DFT results

* α-cristobalite SiO2(101) with 4.9 single silanols per nm², band of the Si-O stretch of OH bonded to Si (mixed with the bend of OH bonded to Si; motion of the slab's own bonds; 5 modes per cell) at the reacting site before the step O-SiMe3* + Sn(NMe2)4 → O-Sn(NMe2)3* + SiMe3(NMe2) (earlier: SiMe3(NMe2) binds at O-H and loses NMe2 as HNMe2), 1.6 nm² cell: PBEsol (remark: not checked against measurements; rough, from few k-points) IR band intensity per simulation cell (sum over both field directions parallel to the surface) 500 km/mol